A15 Nb$_{3}$Te was studied in GGA-PBEsol, where its atomic volume equals 17.8 Å³/atom. Pt$_{2}$Si (I4/mmm, #139) (-2% strain applied along the [001] axis) was studied in GGA-PBEsol (remark: without LO-TO splitting), where its highest phonon wavenumber at q = 0 (without LO–TO splitting) equals 344 cm-1. Within HSE, D022 VNi3 (I4/mmm) (+0.75% biaxial strain in the (001) plane) (remark: without LO-TO splitting) is found to have a highest phonon wavenumber at q = 0 (without LO–TO splitting) of 278 cm-1. Within r²SCAN, Pt$_{3}$In (P6$_{3}$/mmc, #194) is found to have an e-ph resistivity at 300 K (I ∥ ab) of 54.35 uOhm cm, a phonon-induced electrical resistivity in the c direction at 300 K of 24.27 uOhm cm, a λ of 0.468 and an electron mean free path at 300 K of 3.866 nm.